Within r2SCAN+rVV10, the etch step SF4(g) → F (on 3 Mo) + SF3 (near the surface, with no covalent bond to it) (SF4 breaking its S-F bond) on 1L MoS<sub>2</sub> with a top-layer S vacancy concentration of 1/16 (1.40 nm² surface cell) is found to have a F-S distance at the transition state (a bond that the reaction breaks) of 2.13 Å.